Calculated properties

Within PBE, lead zirconate titanate 50/50 (#25) (remark: doubtful) is found to have an electron effective mass of 1.14 m_e.
Within MS2, PbSi5Ge6 (#156) (remark: doubtful) is found to have a density of states within about 0.4 eV of the Fermi level of 0.112 states/eV per atom.